First-principles data

formula  system  functional  remark  ΔG at 25 °C [kJ mol⁻¹]
aqueous reaction HF + H16GeO2Si9 (SMILES [OH][Ge]1([OH])[SiH]2[SiH2][SiH]3[SiH2][SiH]([SiH2]2)[SiH2][SiH]1[SiH2]3) → H17FGeO2Si9 (SMILES [OH][Ge]([OH])([F])[SiH]1[SiH2][SiH]2[SiH2][SiH2][SiH2][SiH]([SiH2]2)[SiH2]1)  solutes in molecular (undissociated) form, 1 M in pure water, implicit solvation only  ωB97M-V/C-PCM//B3LYP-D4  checked against only a few measurements  -28.5
formation of H2O and SiF(OH)(GeH3)(OGeH3) from H2O2 and SiF(OH)(GeH3)2 in aqueous solution  solutes in molecular (undissociated) form, 1 M in pure water, implicit solvation only  r2SCAN-D4/SMD//B3LYP-D4  checked against only a few measurements  -465.8